Formula  Symmetry  Theory  Bulk modulus [GPa]
RhZn5  Cmmm  r2SCAN  127
Ni5Si  Cmmm  r2SCAN  228